| crystal | theory | remark | result |
|---|---|---|---|
| MoC(10-11) on top of BiOF(001) | r2SCAN+rVV10 | this method failed a lab check: work of separation | interfacial work of separation 1.28 J/m^2 |
| hexagonal CdS(10-10) on top of SrNb2O6(101) | r2SCAN+rVV10 | - | interfacial work of separation 0.62 J/m^2; shortest nearest-neighbor distance across the interface 2.26 Å; potential step due to the interface dipole 0.11 eV |
| TaB2(0001) on top of Mo5Si3(101) | r2SCAN+rVV10 | - | interfacial work of separation 4.86 J/m^2; shortest nearest-neighbor distance across the interface 2.46 Å; work function of the film minus that of the substrate 0.36 eV |
| LaGa2(10-11) on top of BaAgP(10-12) | r2SCAN+rVV10 | this method failed a lab check: work of separation | interfacial work of separation 1.78 J/m^2 |